Ni2Pd3 (010) (C2/c), 13.1-Å-thick slab | PBEsol | net magnetic moment μ 0.51 μB per atom
barium nickel trioxide (P63mc), niobium replacing nickel (NbNi), 1 out of 6 | HSE06 | theoretical gap between the highest occupied and lowest unoccupied levels 1.510 eV | cell spin magnetic moment 1 μB | maximum site-projected spin moment 0.885 μB